DFT results

Ti<sub>2</sub>NiOsSb<sub>2</sub> (titanium nickel osmium antimonide) [I-42d] by r2SCAN shifted to the HSE06 gap => long-wavelength index of refraction 4.27, electronic dielectric constant 18.2, refractive index at 589 nm 5.51, long-wavelength birefringence 0.020, 589 nm birefringence 0.120, direct absorption onset at α = 1 μm⁻¹ 1.28 eV
TlAgCuBr3 [P21/m] by r2SCAN+rVV10 shifted to the HSE06 gap => long-wavelength index of refraction 2.16, electronic dielectric constant 4.68, refractive index at 589 nm 2.25, long-wavelength birefringence 0.045, 589 nm birefringence 0.049, V<sub>d</sub> 18
C<sub>32</sub>H<sub>24</sub>N<sub>2</sub>O<sub>8</sub>Rh<sub>2</sub> [C2/m] by r2SCAN+rVV10 shifted to the HSE06 gap => long-wavelength index of refraction 1.78, electronic dielectric constant 3.16, refractive index at 589 nm 1.86, long-wavelength birefringence 0.304, 589 nm birefringence 0.420, V<sub>d</sub> 7.6
Rb<sub>2</sub>SrAg<sub>2</sub>H<sub>6</sub> (rubidium strontium silver hydride) [R-3m] by r2SCAN shifted to the HSE06 gap => long-wavelength index of refraction 1.87, electronic dielectric constant 3.50, refractive index at 589 nm 1.96, long-wavelength birefringence 0.024, 589 nm birefringence 0.027, V<sub>d</sub> 13
Sr<sub>2</sub>TbPaO<sub>6</sub> (strontium terbium protactinium oxide) [P2<sub>1</sub>/c] by r2SCAN shifted to the HSE06 gap => long-wavelength index of refraction 1.89, electronic dielectric constant 3.59, refractive index at 589 nm 1.92, long-wavelength birefringence 0.018, 589 nm birefringence 0.019, V<sub>d</sub> 47
lead(II) oxide [P2<sub>1</sub>2<sub>1</sub>2<sub>1</sub>] by r2SCAN shifted to the HSE06 gap => long-wavelength index of refraction 2.46, electronic dielectric constant 6.06, refractive index at 589 nm 2.65, long-wavelength birefringence 0.034, 589 nm birefringence 0.038, V<sub>d</sub> 8.8 [measured: PbO (massicot, Pbcm): size of the birefringence 0.2 (at 671 nm, greatest minus least index, Li light); PbO (phase not stated): refractive index 2.61 (average)]
Ac2CuAlO6 [P4/mmm] by r2SCAN shifted to the HSE06 gap => long-wavelength index of refraction 2.59, electronic dielectric constant 6.71, refractive index at 589 nm 3.37, long-wavelength birefringence 0.428, 589 nm birefringence 1.176, direct absorption onset at α = 1 μm⁻¹ 2.27 eV
barite-type barium selenate by r2SCAN shifted to the HSE06 gap => long-wavelength index of refraction 1.73, electronic dielectric constant 3.01, refractive index at 589 nm 1.75, long-wavelength birefringence 0.034, 589 nm birefringence 0.035, V<sub>d</sub> 58
C<sub>14</sub>H<sub>11</sub>NO<sub>4</sub> [C2/c] by r2SCAN+rVV10 shifted to the HSE06 gap => long-wavelength index of refraction 1.87, electronic dielectric constant 3.49, refractive index at 589 nm 1.98, long-wavelength birefringence 0.529, 589 nm birefringence 0.686, V<sub>d</sub> 7.8
Ba6La2Ga4O15 [Cc] by r2SCAN shifted to the HSE06 gap => long-wavelength index of refraction 1.93, electronic dielectric constant 3.74, refractive index at 589 nm 1.97, long-wavelength birefringence 0.008, 589 nm birefringence 0.008, V<sub>d</sub> 39
K<sub>4</sub>CaU<sub>3</sub>S<sub>12</sub> (potassium calcium uranium sulfide) [Im-3m] by r2SCAN+rVV10 shifted to the HSE06 gap => long-wavelength index of refraction 2.94, electronic dielectric constant 8.63, refractive index at 589 nm 2.17, direct absorption onset at α = 1 μm⁻¹ 1.29 eV, theoretical absorption onset energy minus bandgap 0.03 eV, direct absorption onset at α = 10 μm⁻¹ 1.38 eV
CsKLiI<sub>3</sub> (cesium potassium lithium iodide) [Cmcm] by r2SCAN shifted to the HSE06 gap with spin–orbit coupling => long-wavelength index of refraction 1.76, electronic dielectric constant 3.10, refractive index at 589 nm 1.80, long-wavelength birefringence 0.004, 589 nm birefringence 0.005, V<sub>d</sub> 26
La<sub>3</sub>BiSe<sub>6</sub> (lanthanum bismuth selenide) [Cmc2<sub>1</sub>] by r2SCAN shifted to the HSE06 gap with spin–orbit coupling => long-wavelength index of refraction 2.86, electronic dielectric constant 8.17, refractive index at 589 nm 3.18, long-wavelength birefringence 0.277, 589 nm birefringence 0.764, direct absorption onset at α = 1 μm⁻¹ 1.74 eV
RbBiMnTe<sub>3</sub> (rubidium bismuth manganese telluride) [P2<sub>1</sub>/m] by r2SCAN+rVV10 shifted to the HSE06 gap => long-wavelength index of refraction 2.91, electronic dielectric constant 8.46, refractive index at 589 nm 3.55, long-wavelength birefringence 0.352, 589 nm birefringence 0.814, direct absorption onset at α = 1 μm⁻¹ 2.31 eV
AcMn3Cr4O12 [Im-3] by r2SCAN+U shifted to the HSE06 gap => long-wavelength index of refraction 2.28, electronic dielectric constant 5.21, refractive index at 589 nm 2.37, V<sub>d</sub> 17, direct absorption onset at α = 1 μm⁻¹ 3.35 eV, theoretical absorption onset energy minus bandgap 0.00 eV
K<sub>2</sub>BeSnCl<sub>6</sub> (potassium beryllium tin chloride) [R3] by r2SCAN+rVV10 shifted to the HSE06 gap => long-wavelength index of refraction 1.67, electronic dielectric constant 2.80, refractive index at 589 nm 1.71, long-wavelength birefringence 0.047, 589 nm birefringence 0.052, V<sub>d</sub> 28
CaLaAuTe<sub>3</sub> (calcium lanthanum gold telluride) [P2<sub>1</sub>/m] by r2SCAN+rVV10 shifted to the HSE06 gap => long-wavelength index of refraction 3.01, electronic dielectric constant 9.03, refractive index at 589 nm 3.58, long-wavelength birefringence 0.116, 589 nm birefringence 0.332, direct absorption onset at α = 1 μm⁻¹ 1.59 eV
BaCuP (barium copper phosphide) [P-6m2] by r2SCAN shifted to the HSE06 gap => long-wavelength index of refraction 3.27, electronic dielectric constant 10.7, refractive index at 589 nm 5.18, long-wavelength birefringence 0.353, 589 nm birefringence 1.025, direct absorption onset at α = 1 μm⁻¹ 1.81 eV
AuLaSrTe<sub>2</sub>Se [Cmcm] by r2SCAN+rVV10 shifted to the HSE06 gap => long-wavelength index of refraction 2.94, electronic dielectric constant 8.64, refractive index at 589 nm 3.48, long-wavelength birefringence 0.096, 589 nm birefringence 0.139, direct absorption onset at α = 1 μm⁻¹ 1.74 eV
α-sodium manganese dioxide by r2SCAN+U shifted to the HSE06 gap => long-wavelength index of refraction 1.95, electronic dielectric constant 3.81, refractive index at 589 nm 2.01, long-wavelength birefringence 0.378, 589 nm birefringence 0.423, V<sub>d</sub> 24
NASICON-type Hf<sub>2</sub>Na<sub>4</sub>Ge<sub>3</sub>O<sub>12</sub> by r2SCAN shifted to the HSE06 gap => long-wavelength index of refraction 1.71, electronic dielectric constant 2.93, refractive index at 589 nm 1.73, long-wavelength birefringence 0.023, 589 nm birefringence 0.024, V<sub>d</sub> 47
RbAlTi<sub>2</sub>O<sub>6</sub> (rubidium aluminum titanium oxide) [C2/c] by r2SCAN shifted to the HSE06 gap => long-wavelength index of refraction 1.81, electronic dielectric constant 3.29, refractive index at 589 nm 1.85, long-wavelength birefringence 0.065, 589 nm birefringence 0.072, V<sub>d</sub> 30
RbMg<sub>4</sub>BiSb<sub>2</sub> (rubidium magnesium bismuth antimonide) [P4/mmm] by r2SCAN+rVV10 shifted to the HSE06 gap => long-wavelength index of refraction 2.98, electronic dielectric constant 8.87, refractive index at 589 nm 3.64, long-wavelength birefringence 0.049, 589 nm birefringence 0.068, direct absorption onset at α = 1 μm⁻¹ 1.91 eV
Cu<sub>2</sub>MnP<sub>2</sub>O<sub>8</sub> [P1] by r2SCAN+U shifted to the HSE06 gap => long-wavelength index of refraction 1.86, electronic dielectric constant 3.47, refractive index at 589 nm 1.97, long-wavelength birefringence 0.225, 589 nm birefringence 0.361, V<sub>d</sub> 5.9